DFT results

Compound, System, Method, Remark, Result
a-In-Ga-O (cation ratio In:Ga = 1:1), "O atom (bonded to 3 In at 2.01 to 2.22 Å), defect-free, quenched sample 7", HSE06 on r²SCAN geometries, such values missed their lab check; a learned potential made the glass, C_Q (e²qQ/h) of ¹⁷O 4.37 MHz
a-In-Zn-O (cation ratio In:Zn = 5:1), "O atom (bonded to 4 In; 3.50 Å from the defect) at an O vacancy holding two H (charge +2; as one H on metal and a hydroxyl; the missing O was bonded to 2 In and 1 Zn; nearest metals Zn at 1.8 Å, In at 2.2 Å, In at 2.5 Å, In at 3.4 Å and In at 3.4 Å)", LAK on r²SCAN geometries, such values missed their lab check; a learned potential made the glass, C_Q (e²qQ/h) of ¹⁷O 3.42 MHz
a-Ga-Zn-O (cation ratio Ga:Zn = 5:1), "O atom (bonded to 2 Ga and 1 Zn at 1.82 to 1.93 Å), defect-free, quenched sample 4", DFT-r2SCAN, such values missed their lab check; a learned potential made the glass, C_Q (e²qQ/h) of ¹⁷O 5.75 MHz; quadrupolar asymmetry 0.25
amorphous In-Zn oxide (In:Zn = 2:1), "O atom (bonded to 2 In and 1 Zn at 1.94 to 2.08 Å), defect-free, quenched sample 6", HSE06 on r²SCAN geometries, such values missed their lab check; a learned potential made the glass, C_Q (e²qQ/h) of ¹⁷O 5.19 MHz
amorphous In-Ga-Zn oxide (In:Ga:Zn = 3:1:1), "O atom (bonded to 2 In and 1 Ga at 1.86 to 2.19 Å), defect-free, quenched sample 8", DFT-r2SCAN, such values missed their lab check; a learned potential made the glass, C_Q (e²qQ/h) of ¹⁷O 5.30 MHz; quadrupolar asymmetry 0.55
amorphous Ga-Zn oxide (Ga:Zn = 1:2), "O atom (bonded to 1 Ga and 3 Zn; 3.64 Å from the defect) at interstitial H (charge -1; as a hydroxyl; nearest metals Zn at 2.4 Å, Zn at 2.5 Å, Ga at 2.6 Å, Zn at 2.7 Å and Ga at 3.2 Å)", HSE06 on r²SCAN geometries, "such values missed their lab check; a learned potential made the glass; the structure isn't a minimum in HSE06; metals trap two of the electrons, and in HSE06 such forms are almost never as stable as charge +1; includes a lasting rearrangement of the glass", C_Q (e²qQ/h) of ¹⁷O 3.12 MHz
a-In–Ga–Zn–O with cation ratio In:Ga:Zn = 10:1:1, "O atom (bonded to 2 In and 1 Ga; 2.94 Å from the defect) at an O vacancy with one H 2.7 Å away (charge -1; as H on metal; the missing O was bonded to 3 In; the metals nearest to the vacant site are Ga at 1.6 Å, In at 2.1 Å, In at 2.1 Å, In at 2.2 Å and In at 3.9 Å)", DFT-r2SCAN, "such values missed their lab check; a learned potential made the glass; it may ionize in a larger cell; metals trap two of the electrons, and in HSE06 such forms are almost never as stable as charge +1", C_Q (e²qQ/h) of ¹⁷O 4.06 MHz; quadrupolar asymmetry 0.33
amorphous In-Ga-Zn oxide (In:Ga:Zn = 2:3:1), "O atom (bonded to 2 In and 1 Ga; 2.79 Å from the defect) at an O vacancy holding one H (charge -1; as H on metal; the missing O was bonded to 1 In, 1 Ga and 2 Zn; nearest metals Zn at 1.8 Å, Zn at 1.9 Å, Ga at 2.1 Å, In at 2.4 Å and In at 3.4 Å)", LAK on r²SCAN geometries, "such values missed their lab check; a learned potential made the glass; metals trap two of the electrons, and in HSE06 such forms are almost never as stable as charge +1", C_Q (e²qQ/h) of ¹⁷O 5.56 MHz
amorphous In-Ga-Zn oxide (In:Ga:Zn = 1:1:2), "O atom (bonded to 2 In and 1 Ga; to 2 In, 1 Ga and 1 Zn without the defect; 2.61 Å from the defect) at an O vacancy holding one H (charge -1; as H on metal; the missing O was bonded to 1 In, 1 Ga and 2 Zn; nearest metals In at 2.0 Å, Zn at 2.0 Å, Zn at 2.1 Å, Ga at 2.2 Å and Zn at 3.4 Å)", DFT-r2SCAN, "such values missed their lab check; a learned potential made the glass; metals trap two of the electrons, and in HSE06 such forms are almost never as stable as charge +1", C_Q (e²qQ/h) of ¹⁷O 4.26 MHz; quadrupolar asymmetry 0.38
a-In-Ga-O (cation ratio In:Ga = 2:1), "O atom (bonded to 2 In and 2 Ga at 1.93 to 2.46 Å), defect-free, quenched sample 6", DFT-r2SCAN, such values missed their lab check; a learned potential made the glass, C_Q (e²qQ/h) of ¹⁷O -4.42 MHz; quadrupolar asymmetry 0.58
amorphous In-Zn oxide (In:Zn = 1:5), "O atom (bonded to 5 Zn; 3.83 Å from the defect) at interstitial H (charge +1; as a hydroxyl; nearest metals Zn at 2.4 Å, Zn at 2.6 Å, Zn at 2.6 Å, Zn at 2.8 Å and Zn at 2.9 Å)", LAK on r²SCAN geometries, such values missed their lab check; a learned potential made the glass; includes a lasting rearrangement of the glass, C_Q (e²qQ/h) of ¹⁷O 1.26 MHz
a-In-Ga-O (cation ratio In:Ga = 1:5), "O atom (bonded to 3 Ga; to 2 Ga without the defect; 3.50 Å from the defect) at an O vacancy holding one H (charge -1; as H on metal; the missing O was bonded to 3 Ga; nearest metals Ga at 1.4 Å, Ga at 1.9 Å, Ga at 2.0 Å, Ga at 3.2 Å and Ga at 3.5 Å)", HSE06 on r²SCAN geometries, "such values missed their lab check; a learned potential made the glass; metals trap two of the electrons, and in HSE06 such forms are almost never as stable as charge +1", C_Q (e²qQ/h) of ¹⁷O 6.50 MHz